First-principles data

monoclinic TiAsTe$_{4}$ (No. 10) was studied in rev-vdW-DF2 (remark: doubtful: the k-mesh, or the interpolation on it, may be too coarse), where its density of states within about 0.2 eV of the Fermi level equals 0.490 states/eV per atom.
trigonal Sr$_{6}$Pt$_{2}$Au (No. 162) (+2.4% biaxial strain in the (0001) plane) was studied in PBEsol (remark: doubtful: the k-mesh, or the interpolation on it, may be too coarse), where its density of states within about 0.2 eV of the Fermi level equals 0.531 states/eV per atom.
tetragonal NbRh$_{2}$Zn (No. 139) (+5.4% shear strain between [001] and [110]) was studied in rSCAN, where its density of states within about 0.2 eV of the Fermi level equals 0.374 states/eV per atom, its mean Fermi velocity equals 5.636 10⁵ m/s, its energy relative to the unstrained cell equals 14.01 meV/atom and its shear stress equals 5.629 GPa.
rhombohedral GeSbTe$_{3}$ (No. 160) was studied in SCAN, where its density of states within about 0.2 eV of the Fermi level equals 0.482 states/eV per atom.
tetragonal HfSiTe (hafnium silicon telluride) (No. 129) (on the lattice of HfSiSe) was studied in PBEsol, where its density of states within about 0.2 eV of the Fermi level equals 0.237 states/eV per atom, its shear modulus (Hill average) equals 105.8 GPa, its Young's modulus (Hill average) equals 265.5 GPa, its elastic constant C11 equals 282.8 GPa, its elastic constant C12 equals 146.3 GPa and its elastic constant C13 equals 134.6 GPa.
Mg2Pt4B (Cmmm) (-3% biaxial strain in the (001) plane) was studied in MS-PBEl, where its density of states within about 0.2 eV of the Fermi level equals 0.301 states/eV per atom.
Within HSE06, rhombohedral CoAgSn$_{6}$ (No. 148) is found to have a density of states within about 0.2 eV of the Fermi level of 0.359 states/eV per atom.
Within r2SCAN+D3(BJ), Ba4PdCuZn2 (P-6m2) is found to have a density of states within about 0.2 eV of the Fermi level of 0.878 states/eV per atom, a shear modulus (Hill average) of 5.72 GPa, a Young's modulus (Hill average) of 15.46 GPa, an elastic constant C11 of 34.67 GPa, an elastic constant C12 of 19.69 GPa and an elastic constant C13 of 9.06 GPa.
Within SCAN+rVV10, orthorhombic Co$_{5}$Ni$_{3}$ (No. 65) (+2.25% uniaxial strain along [100], other dimensions held) is found to have a density of states within about 0.2 eV of the Fermi level of 0.803 states/eV per atom, a spin polarisation near the Fermi level of -65.47 % and a largest spin moment on one atom of 2.013 μB.
Within HISS+SOC, tetragonal WN (tungsten mononitride) (No. 109) is found to have a density of states within about 0.2 eV of the Fermi level of 0.287 states/eV per atom and a mean Fermi velocity of 7.115 10⁵ m/s.
orthorhombic Ag$_{7}$Cu (No. 69) was studied in PBEsol, where its density of states within about 0.2 eV of the Fermi level equals 0.274 states/eV per atom, its shear modulus (Hill average) equals 32.54 GPa, its Young's modulus (Hill average) equals 89.71 GPa, its Poisson's ratio (Hill average) equals 0.379, its longitudinal speed of sound in a polycrystal equals 3.965 km/s and its transverse speed of sound in a polycrystal equals 1.753 km/s.
Within BEEF-vdW, cubic Cs$_{2}$TaBr$_{6}$ (No. 225) is found to have a density of states within about 0.2 eV of the Fermi level of 1.368 states/eV per atom, a shear modulus (Hill average) of 4.87 GPa, a Young's modulus (Hill average) of 12.50 GPa, an elastic constant C11 of 13.90 GPa, an elastic constant C12 of 7.53 GPa and an elastic constant C44 of 6.47 GPa.